First-principles data

Q: What does DFT-HSE06 give for substitutional Hf on the Ta site (HfTa) in LiNbO3-type TaLiO3 (remark: spin-orbit coupling matters here, and is left out; less sure for a partly filled d or f shell; the host's gap is unsure)?
A: The transition level ε(+3/-1) measured from the VBM is 1.09 eV and the transition level ε(+3/-1) measured down from the CBM is 4.40 eV.

Q: What does rev-vdW-DF2 give for a vacancy of Se in free-standing monolayer WSSe (Janus 2H) (remark: such values missed their lab check)?
A: The acceptor ionization energy (0/-1) is 1.60 eV, the transition level ε(0/-1) measured down from the CBM is 0.14 eV and the defect level ε(0/-1) with respect to the vacuum level is -4.04 eV.

Q: What does DFT-HSE06 give for Pd substituting for Te in free-standing monolayer 2H-MoTe2 (remark: such values missed their lab check)?
A: The transition level ε(+1/0) measured from the VBM is -0.17 eV, the donor ionization energy (+1/0) is 1.74 eV, the defect level ε(+1/0) with respect to the vacuum level is -5.39 eV, the acceptor ionization energy (0/-1) is 1.26 eV, the transition level ε(0/-1) measured down from the CBM is 0.31 eV and the defect level ε(0/-1) with respect to the vacuum level is -3.96 eV.

Task: estimate the r2SCAN+rVV10 on r2SCAN geometries result for an extra Mg atom in organosilicate glass (SiCOH) with CH2 as a quarter of its bridges (mean over cells' lowest sites) (remark: not checked against measurements; the glass is a bond-switching model).
Answer: transition level ε(+2/0) measured from the VBM 2.51 eV

Q: What does r2SCAN+rVV10 give for freestanding monolayer h-BN with Ni substituted at the N site (remark: such values missed their lab check)?
A: The transition level ε(+1/0) measured from the VBM is 1.56 eV, the defect level ε(+1/0) with respect to the vacuum level is -4.48 eV, the acceptor ionization energy (0/-1) is 4.47 eV and the defect level ε(0/-1) with respect to the vacuum level is -1.57 eV.

Q: What does DD-RSH-CAM give for interstitial P in 3C-SiC [F-43m] (remark: a lower state may be missing; a charge may not be stable; this method missed its lab check)?
A: The transition level ε(+2/+1) measured from the VBM is 1.38 eV, the transition level ε(+2/+1) measured down from the CBM is 1.06 eV, the acceptor ionization energy (0/-1) is 2.43 eV and the transition level ε(0/-1) measured down from the CBM is 0.02 eV.

Task: estimate the DFT-HSE06 result for an interstitial Ta atom (Ta_i) in zeta-Nb2O5 (remark: not converged with the cell's size; a lower state may be missing; spin-orbit coupling matters here, and is left out; less sure for a partly filled d or f shell; a charge may not be stable; the host's gap is unsure; the guest may have taken a host atom's site; this method missed its lab check).
Answer: transition level ε(+2/+1) measured from the VBM 3.62 eV and transition level ε(+2/+1) measured down from the CBM 0.56 eV

Task: estimate the G0W0@r2SCAN + r2SCAN relaxation energies result for substitutional Hf on the Al site (HfAl) in alpha-Al2O3 (remark: spin-orbit coupling matters here, and is left out; less sure for a partly filled d or f shell; the host's gap may be too narrow; not converged with the cell's size; not checked against measurements).
Answer: transition level ε(+1/0) measured from the VBM 7.61 eV and acceptor ionization energy (0/-1) 8.31 eV

Task: estimate the DFT-HSE06 result for OH at an selenium site in freestanding monolayer 2H-WSe2 (remark: a charge is only barely stable; such values missed their lab check).
Answer: acceptor ionization energy (0/-1) 1.99 eV, transition level ε(0/-1) measured down from the CBM 0.09 eV and defect level ε(0/-1) with respect to the vacuum level -3.48 eV

Q: What does rev-vdW-DF2 give for a cross-layer V_Se–V_Se divacancy in free-standing monolayer 1T-SnSe2 (remark: such values missed their lab check)?
A: The transition level ε(+2/+1) measured from the VBM is -0.31 eV, the transition level ε(+2/+1) measured down from the CBM is 1.02 eV, the defect level ε(+2/+1) with respect to the vacuum level is -6.48 eV, the transition level ε(+1/0) measured from the VBM is 0.23 eV, the donor ionization energy (+1/0) is 0.48 eV and the defect level ε(+1/0) with respect to the vacuum level is -5.94 eV.

Q: What does DD-r2SCAN give for Au on In's site in zinc-blende InP [F-43m] (net spin 3 μB at charge +1 and 2 μB at charge 0) (remark: the spin is unsure)?
A: The transition level ε(+1/0) measured from the VBM is 0.11 eV and the donor ionization energy (+1/0) is 1.37 eV.
Measurements on InP (F-43m) find a defect level below the conduction band of 0.55 eV (for Au, donor, substitutional, DLTS) and a defect level below the conduction band of 0.55 eV (for Au, donor, isolated substitutional, DLTS).

Task: estimate the r2SCAN+rVV10 with HSE06 band edges result for substitutional Ta on the Cd site (TaCd) in wurtzite CdSe (remark: spin-orbit coupling matters here, and is left out; less sure for a partly filled d or f shell; an unsure finite-size correction).
Answer: transition level ε(+3/+2) measured from the VBM 0.67 eV and transition level ε(+3/+2) measured down from the CBM 0.92 eV

Q: What does r2SCAN+rVV10 give for OH occupying one Se site in an unsupported 1T-phase ZrSe2 monolayer (remark: a shallow level, mostly set by the cell's size; depends on the cell's size; one charge is never the lowest in HSE06 (negative U); such values missed their lab check)?
A: The transition level ε(+1/0) measured from the VBM is 0.69 eV, the donor ionization energy (+1/0) is 0.15 eV and the defect level ε(+1/0) with respect to the vacuum level is -5.30 eV.

Q: What does G0W0@r2SCAN + r2SCAN relaxation energies give for substitutional P on the B site (PB) in cubic BAs [F-43m, #216] (remark: not converged with the cell's size; not checked against measurements)?
A: The transition level ε(+2/+1) measured from the VBM is 1.00 eV and the transition level ε(+1/0) measured from the VBM is 1.57 eV.

Task: estimate the r2SCAN+rVV10 result for Sb on Sn's site in free-standing monolayer SnS (puckered) (remark: one charge is never the lowest in HSE06 (negative U); such values missed their lab check).
Answer: transition level ε(+1/0) measured from the VBM 1.33 eV, donor ionization energy (+1/0) 0.54 eV, defect level ε(+1/0) with respect to the vacuum level -3.62 eV, acceptor ionization energy (0/-1) 1.20 eV, transition level ε(0/-1) measured down from the CBM 0.67 eV and defect level ε(0/-1) with respect to the vacuum level -3.75 eV

Q: What does DFT-HSE06 give for substitutional Cd (CdSi) in Si-I (remark: a charge may not be stable)?
A: The transition level ε(-1/-2) measured from the VBM is 0.95 eV and the transition level ε(-1/-2) measured down from the CBM is 0.19 eV.
Experiment gives Si (Fd-3m) a defect level above the valence band of 455 meV, or 0.455 eV (single crystal, for Cd, double acceptor, 0/- level, substitutional, Poole-Frenkel corrected, assuming temperature-independent capture cross section, DLTS) and a defect level below the conduction band of 430 meV, or 0.43 eV (single crystal, for Cd, double acceptor, -/2- level, substitutional, assuming temperature-independent capture cross section, DLTS).

Task: estimate the DFT-HSE06 result for interstitial Al in trigonal Te [P3121] (remark: an unsure finite-size correction; a charge may not be stable; a lower state may be missing; spin-orbit coupling matters here, and is left out; this method missed its lab check).
Answer: transition level ε(+3/+1) measured from the VBM 0.16 eV and transition level ε(+3/+1) measured down from the CBM 0.56 eV

Task: estimate the DFT-HSE06 result for substitutional Mg on the Hf site (MgHf) in monoclinic HfO2 (remark: the host's gap may be too narrow).
Answer: transition level ε(0/-2) measured from the VBM 1.31 eV and transition level ε(0/-2) measured down from the CBM 4.37 eV

Task: estimate the DFT-HSE06 result for As on In's site in InAl7N8 [Cm] (an ordered alloy) (remark: the host's gap may be too narrow).
Answer: transition level ε(+2/0) measured from the VBM 3.24 eV and transition level ε(+2/0) measured down from the CBM 1.31 eV

Q: What does r2SCAN with HSE06 band edges give for H on Ge's site in zinc-blende GeSi [F-43m]?
A: The acceptor ionization energy (0/-1) is 0.46 eV and the transition level ε(0/-1) measured down from the CBM is 0.63 eV.

Q: What does DD-r2SCAN give for Zr on Si's site in beta-Si3N4 [P63/m] (net spin 0 μB at charge 0 and 1 μB at charge -1)?
A: The acceptor ionization energy (0/-1) is 5.03 eV and the transition level ε(0/-1) measured down from the CBM is 1.92 eV.

Task: estimate the DFT-HSE06 result for an interstitial Ru atom (Ru_i) in wurtzite AlN [P6_3mc, #186] (remark: a lower state may be missing; not converged with the cell's size; less sure for a partly filled d or f shell; the host's gap may be too narrow; this method missed its lab check).
Answer: transition level ε(-1/-2) measured from the VBM 4.93 eV and transition level ε(-1/-2) measured down from the CBM 0.67 eV

Q: What does r2SCAN with HSE06 band edges + a polaron self-interaction correction give for substitutional Al on the Sc site (AlSc) in cubic Sc2O3 [Ia-3, #206] (substitutional site 8a, coordination number 6 with O ligands, mean bond length at the site 2.12 Å) (remark: the host's gap may be too narrow)?
A: The transition level ε(+1/0) measured from the VBM is 0.67 eV and the donor ionization energy (+1/0) is 5.02 eV.

Q: What does DFT-r2SCAN give for substitutional Re (ReC) in cubic diamond (C) (most favourable atomic arrangement for each defect charge)?
A: The acceptor ionization energy (0/-1) is 2.66 eV, the pressure dependence of the (0/-1) level above EV, d(ET − EV)/dP is 1 meV/GPa and the pressure coefficient of EC − ε(0/-1) is 4 meV/GPa.